First-principles data

## CaYSeS (R3m), neutral Ca_Y, 28-atom host supercell
vdW-DF2 results
D(E) averaged from about 0.4 eV below to about 0.4 eV above EF: 0.352 states/eV per atom

## HfRhPdSn (F4̄3m), neutral v_Hf, relative to the pure elements, supercell of 32 atoms
MACE-MPA-0 (machine-learned potential) results
ΔEf: 1.54 eV

## Sc₂ZnAl (P4/mmm)
PET-MAD-S 1.6 (machine-learned potential) results
E_f: -0.48 eV atom⁻¹

## La₄PdNi (P4/mcc), (1 0 1) surface, 7.1-Å-thick slab
WC results
D(E) averaged from about 0.2 eV below to about 0.2 eV above EF: 1.110 states/eV per atom

## Nb₂Ru (P3̄m1), (112̄0) surface, 9.0-Å-thick slab
WC results
remark: doubtful: it includes the strain energy of another functional's geometry
surface formation energy: 2.61 J/m2

## Ba₃Sc₂Bi₄ (C2/m), (0 1 0) surface, 9.9-Å-thick slab
DFT (PBEsol) results
CBM depth below vacuum: 3.19 eV

## NbV3O10 (Pm), Ta substituting for V (site 1 of 3), 16.7% Ta
HISS results
computed max. energy gap near EF: 3.870 eV
computed ε(lowest unoccupied) − ε(highest occupied): 3.870 eV

## NaBeSb (P6₃/mmc)
TASK results
computed minimum vertical band gap: 2.634 eV

## half-Heusler ScNiBi (F-43m)
DFT (r2SCAN) results
computed bandgap: 0.26 eV

## vanadium ditelluride (R3m), 2D slab, 4 monolayers
r2SCAN+D3(BJ) results
remark: doubtful
CBM depth below vacuum: 5.05 eV

## PtInF₆ (C2/m), 2D slab, 1 ML
r2SCAN+D3(BJ) results
average nearest-neighbor distance: 2.000 Å
vertical distance between the top and bottom atoms: 2.581 Å
lattice constant a: 6.458 Å
b: 8.449 Å

## Ga₇PAs₂Sb₄ (Imm2), neutral v_Sb (site 4 of 4), relative to the pure elements, supercell of 28 atoms
DFT (r2SCAN) results
ΔEf: 2.86 eV

## Ru2Co3 (C2/m), (100) surface, 10.9 Å film
mBEEF results
magnetization M: 1.48 μ_B/atom

## TaMoReS₆ (Cm), 2D slab, 1 ML
r2SCAN+D3(BJ) results
E_f: -0.97 eV atom⁻¹

## MgHN (Ama2), (1 1 0) surface, 5.3-Å-thick slab
hybrid DFT (HSE06) results
surface formation energy: 1.00 J/m2

## Ti₅MoCo₄ (P4/mmm), Hf_Ti (site 2 of 3), 1 out of 20
N12 results
D(E) averaged from about 0.4 eV below to about 0.4 eV above EF: 1.135 states/eV per atom

## CrPd2Au6 (C2/m), (001) surface, 12.1 Å film
DFT (r2SCAN) results
remark: not the ground state
D(E) averaged from about 0.2 eV below to about 0.2 eV above EF: 0.461 states/eV per atom
spin polarization ratio near the Fermi energy: 33.14 %
maximum atom-resolved spin moment: 3.771 μ_B

## TiW₆ (R3̄), (112̄0) surface, 5.9-Å-thick slab
optB88-vdW results
work function φ: 4.32 eV

## Ag₃Br₂Cl₃ (Cm)
PET-OMat-S (machine-learned potential) results
B0: 12 GPa

## Sr₂Ir₂O₇ (Fd3̄m)
DFT (PBEsol) results
D(E) averaged from about 0.4 eV below to about 0.4 eV above EF: 0.717 states/eV per atom
spin polarization ratio near the Fermi energy: -6.17 %
maximum atom-resolved spin moment: 0.122 μ_B

## PbBrI (R3̄m), neutral Brᵢ, 24-atom host supercell
DD-RSH-CAM results
computed max. energy gap near EF: 3.045 eV
total spin magnetic moment of the cell: 1 μ_B
maximum atom-resolved spin moment: 0.170 μ_B

## pyrochlore calcium pyroniobate, Sn_Nb, 1 out of 8
hybrid DFT (HSE06) results
computed max. energy gap near EF: 3.067 eV
computed ε(lowest unoccupied) − ε(highest occupied): 0.000 eV
total spin magnetic moment of the cell: 1 μ_B
maximum atom-resolved spin moment: 0.246 μ_B
experiment: undoped Ca2Nb2O7 (phase not stated): band gap = 4.3 eV (powder)

## Ta₄AlB₁₀ (P6/mmm)
hybrid DFT (HSE06) results
elastic modulus C33: 426.9 GPa
elastic modulus C44: 118.3 GPa
Voigt-Reuss-Hill Poisson ratio ν_VRH: 0.247

## MgMoPt6 (P4/mmm), neutral Mg-on-Pt antisite (next to 4 Mo and 8 Pt), 32-atom cell
DFT (r2SCAN) results
D(E) averaged from about 0.4 eV below to about 0.4 eV above EF: 0.584 states/eV per atom